Calculated properties

We ran r²SCAN on layered hexagonal AlN co-doped with 16.7 cat% In and 16.7 cat% Gd, held flat (stress-free, one quasi-random Al32In8Gd8N48 cell) (remark: not checked against measurements) and found that its lattice constant a is 3.480 Å and its lattice constant c is 4.575 Å.
We ran r²SCAN+rVV10 on polar orthorhombic (Pca21) HfO2 with In on 6.25% of the cation sites and compensating vacancies on 1.56% of the O sites ((001) film at 0% biaxial strain, one quasi-random Hf30In2O63 cell, lowest unconstrained path found for polarization reversal in 32 formula units) and found that its volume per cation site (at the transition state) is 33.39 Å³ and its calculated band gap (at the transition state) is 4.10 eV.
We ran r²SCAN+rVV10//rev-vdW-DF2 on the reaction Ti(N(CH3)2)2Cl* → Ti(N(CH3)2)Cl* + N(CH3)2* on Si/Ti-terminated C54-TiSi2(131) (axes a < b < c) (remark: this method puts whole depositions too far uphill) and found that its reaction energy (each species adsorbed separately) is 0.19 eV.
When hexafluoroacetylacetone (enol) adsorbed on hydroxylated rutile SnO2(110), with 4.7 terminal OH and 4.7 bridging OH per nm² (coverage 0.78 per nm², intact) is calculated with HSE06-D3//r²SCAN+rVV10 (remark: not checked against measurements; depends on the slab's thickness), the adsorption energy (negative if bound) is -0.71 eV.
When P21/c monoclinic HfO$_2$ in which N occupies 3.12% and H occupies 3.12% of the anion sites (stress-free, Hf32O60N2H2 cell) is calculated with r²SCAN, the mean static permittivity (at fixed strain) is 17.5, the lowest principal static permittivity (at fixed strain) is 14.9, the middle principal static permittivity (at fixed strain) is 18.4 and the highest principal static permittivity (at fixed strain) is 19.1.
We ran ωB97M-V/SMD//B3LYP-D4 on the first intermediate formed when H$_2$PO$_4$⁻ cleaves the Si-N bond of Si(NH$_2$)(OH)$_2$-NHSiH$_3$ (a silicon nitride model cluster) in water (3 further explicit waters, etchant at 1 mol/L, associative path; at this point: adduct) and found that its Si-N Wiberg bond order (bond to the leaving group) is 0.75, its intrinsic atomic orbital charge on the central Si is 1.80 e and its intrinsic atomic orbital charge on the leaving N is -1.19 e.
We ran ωB97M-V/SMD//B3LYP-D4 on the aqueous cleavage of the Si-C bond of SiF3-CH2Cl (a cluster model of a low-k film, as made or after a plasma) by acid hydrolysis with H3O⁺ (3 further explicit waters, etchant at 1 mol/L, associative path) (remark: this method missed its lab check; probably too high, as the hydronium must stay beside the bond) and found that its gas-phase electronic part of the Gibbs energy barrier at 25 °C is 188.1 kJ/mol, its continuum solvation part of the Gibbs energy barrier at 25 °C is -72.2 kJ/mol, its zero-point part of the Gibbs energy barrier at 25 °C is 3.4 kJ/mol, its thermal enthalpy part of the Gibbs energy barrier at 25 °C is -6.4 kJ/mol and its entropic (-TΔS) part of the Gibbs energy barrier at 25 °C is 66.8 kJ/mol.
When an N atom (in C6H20N4Ta; bonded to 2 C and Ta; accepting an H bond from O) of the adsorbed product of the step O-Ta(NMe2)4* + NH3 → O-Ta(NH2)(NMe2)3* + HNMe2 (earlier: Ta(NMe2)5 binds at O-H and loses NMe2 as HNMe2) on low-cristobalite SiO$_2$ (101) facet terminated by single silanols at 4.9/nm² (coverage 0.61 per nm²) is calculated with PBEsol ΔSCF on r²SCAN+rVV10 geometries (remark: not checked against measurements; the product may have lower forms), the core-level N 1s binding-energy shift (relative to N bonded to 2 C and Ta in gaseous Ta(NMe2)5, a mean over 5 such atoms) is 1.27 eV.
We ran r²SCAN+rVV10 on Sr substituting for Ga in zinc-blende GaSb (F-43m) and found that its unpaired electrons (charge +1) is 0.0, its unpaired electrons (charge 0) is 1, its unpaired electrons (charge -1) is 0.0 and its local moment on the Sr atom (charge 0, in its PAW sphere) is 0.02 μB.
We ran HSE06 (partly with r²SCAN force constants) + T-matrix and Boltzmann transport on P substituting for Zn in ZnInGaO$_4$ (zinc indium gallium oxide) (R3m) (ordered model, charge +3, no free-carrier scattering, 1e20 defects/cm³) (remark: the same calculation in r2SCAN missed its lab check on dopants that give free carriers; the real, disordered material conducts heat much less well) and found that its mean phonon-defect scattering rate from the mass change alone (1.5 THz) is 0.13 ns⁻¹.
When an O atom (bonded to 2 In and 2 Ga; 3.85 Å from the defect) at an O vacancy holding two H (charge 0; as two H on metals; the missing O was bonded to 1 In and 2 Ga; nearest metals Ga at 2.0 Å, In at 2.0 Å, Ga at 2.4 Å, Ga at 3.0 Å and Ga at 3.2 Å) in amorphous In-Ga oxide (In:Ga = 1:5) is calculated with HSE06 on r²SCAN geometries (remark: such values missed their lab check; a learned potential made the glass), the quadrupole coupling C_Q of ¹⁷O is -2.12 MHz.
When the gas-phase reaction MoF$_6$ + CH$_3$SH → Mo(CH$_3$S)F$_5$ + HF is calculated with PBE0-D3(BJ)//ωB97X-D3(BJ) (remark: the same calculation in ωB97M-V missed its lab check on transition metals' reaction enthalpies), the reaction enthalpy at 298 K is 19.4 kJ/mol.
When a defect pair of a substitutional Au impurity and a substitutional S impurity in diamond cubic Si (charge 0, spin 1/2, about Cs symmetry, nucleus: Si with 3 Si at 2.32 to 2.36 Å and 1 Au at 2.38 Å, 2.38 Å from the atom with the most spin, mean of 2 alike) is calculated with DD-PBE0 on HSE06 geometries, the net spin on the atom (in its Voronoi cell) is 0.172 electrons.
When the reaction Ni(CH$_2$CHCH$_2$)* + H* → Ni* + CH$_3$CHCH$_2$* on Al-terminated Ni$_2$Al$_3$(10-11) is calculated with r²SCAN+rVV10//rev-vdW-DF2 (remark: this method puts whole depositions too far uphill), the reaction energy (each species adsorbed separately) is 0.43 eV.
We ran r²SCAN on an O atom (neighbours In at 2.04 Å (which has 6 O), In at 2.12 Å (6 O), In at 2.13 Å (6 O); 3.47 Å from the defect) at an O vacancy holding one H (charge +1; as H on metal; the missing O was bonded to 4 In; nearest metals In at 2.0 Å, In at 2.5 Å, In at 2.6 Å, In at 3.4 Å and In at 4.2 Å) in a-In–Ga–Zn–O with cation ratio In:Ga:Zn = 10:1:1 (remark: not checked against measurements; a learned potential made the glass; without the cell's charged background, about 0.2 eV higher per unit of positive charge; with the core hole its sign may differ) and found that its initial-state O 1s binding-energy shift (relative to its element's mean in the defect-free film) is -0.44 eV and its initial-state O 1s binding-energy shift (relative to the same atom without the defect) is -0.26 eV.
When polar orthorhombic (Pca21) HfO2 with Mg on 3.12% of the cation sites and Mo on 3.12% of the cation sites (stress-free, one quasi-random Hf30MgMoO64 cell) is calculated with GGA-PBEsol (remark: not checked against measurements), the Hill bulk modulus is 205 GPa and the Hill shear modulus is 107 GPa.
We ran r²SCAN + transition-state theory with a kT/h prefactor on regular Si-O bond near the a-HfO$_2$/a-SiO$_2$ interface (1.3 Å into the amorphous SiO2 from interface 1, total charge 0, reaction: among the atoms of Si-O + HCl, a step that breaks Cl-H and forms O-H and Si-Cl) (remark: one path at one site in one model; a more direct path may be much lower; more than one step, with one saddle converged; not checked against measurements) and found that its log10 of the zero-point-corrected forward rate per second (at 125 °C) is -21.4 and its log10 of the zero-point-corrected forward rate per second (at 400 °C) is -7.1.
We ran PBEsol on HSE06 geometries on a defect pair of F substituting for C and Sc substituting for Si in 4H-SiC (4H polytype, charge +1, spin 1/2, on the hexagonal site of C and the quasi-cubic site of Si, about Cs symmetry, nucleus: Sc with 4 C at 2.08 to 2.94 Å and 1 F at 2.12 Å, part of the defect, 3.0 Å from the atom with the most spin) (remark: transition-metal guests' couplings missed their lab check) and found that its isotropic ⁴⁵Sc hyperfine coupling a is 50.2 MHz and its axial ⁴⁵Sc hyperfine coupling b (A∥ = a + 2b) is 11.1 MHz.
When an O atom (bonded to 3 Ga; 1.84 Å from the defect) at an O vacancy with two H 2.7 and 4.2 Å away (charge +2; as one H on metal and a hydroxyl; the missing O was bonded to 3 Ga; the metals nearest to the vacant site are Ga at 2.0 Å, Ga at 2.1 Å, Ga at 2.4 Å, Ga at 2.8 Å and Ga at 3.4 Å) in amorphous gallium-zinc oxide (5:1 Ga:Zn) is calculated with r²SCAN (remark: not checked against measurements; a learned potential made the glass; without the cell's charged background, about 0.2 eV higher per unit of positive charge; with the core hole its sign may differ), the initial-state O 1s binding-energy shift (relative to its element's mean in the defect-free film) is 0.22 eV and the initial-state O 1s binding-energy shift (relative to the same atom without the defect) is 0.86 eV.
When an F atom (bonded to Si of the surface; one of 2 alike) of reacted SF4 (split into F2S (on Ni) and 2 × F (on Si)) on bare Pnma-NiSi(010) (shortest cell edge along b) (coverage 0.89 per nm²) is calculated with PBEsol ΔSCF on r²SCAN+rVV10 geometries (remark: its lab check passed, but had no case like this; the thin slab distorts; the surface is metastable, as it has a lower form; other products may be lower), the core-level F 1s binding energy (from the Fermi level, calibrated to one measured line) is 685.02 eV.
We ran RPBE//rev-vdW-DF2 on SiH$_3$SiHSiH$_3$ on Ni-terminated δ-Ni$_2$Si(100) (b < a < c setting) with 2.9 CH$_2$CHCH$_2$ nm⁻² preadsorbed (1.05 nm² cell) (remark: the same calculation in rev-vdW-DF2 missed its lab check on clean surfaces; the layer rearranges into a higher form than its reference, and a lower one may exist; an adsorbate has partly split; an adsorbed state may be short-lived; a bond is so stretched that an adsorbate may be little more than its pieces) and found that its change in adsorption energy from the clean surface (positive if weaker) is 2.46 eV.
When Eu-substituted m-phase HfO$_2$ (P21/c) with a Eu cation fraction of 6.25% and a compensating O-vacancy fraction of 1.56% (stress-free, one quasi-random Hf30Eu2O63 cell) is calculated with HSE06 on r²SCAN+rVV10 geometries (remark: not checked against measurements; 4f levels left out), the highest filled level relative to the polar Pca21 phase's (aligned at the anions) is 0.05 eV and the lowest empty level relative to the polar Pca21 phase's (aligned at the anions) is 0.60 eV.
When (0001)-oriented wurtzite Al$_{0.86}$B$_{0.14}$N between shorted (111)-oriented aluminum electrodes (8 cation planes thick, ordered alloy with zigzag chains of the rarer cation, fcc Al strained to fit the film, abrupt single-domain model) is calculated with RPBE on r²SCAN+rVV10 geometries (remark: the same calculation in HSE06 missed its lab check; the electrode is strained by up to 5.2%; an electrode reconstructed), the electron barrier (interface that the polarization points away from) is 2.34 eV, the electron barrier (interface that the polarization points toward) is 2.37 eV, the hole barrier (interface that the polarization points away from) is 2.23 eV and the hole barrier (interface that the polarization points toward) is 2.20 eV.
We ran B3LYP-D4/C-PCM on the Si(OH)$_3$-CF$_3$ cluster (modelling a low-k film, as deposited or after a plasma) undergoing H$_3$O⁺-assisted hydrolysis of its Si-C bond in water (3 further explicit waters, etchant at 1 mol/L, associative path) (remark: this method missed its lab check; probably too high, as the hydronium must stay beside the bond) and found that its Gibbs energy rise at 25 °C (between the two points that set ωB97M-V's barrier) is 154.0 kJ/mol.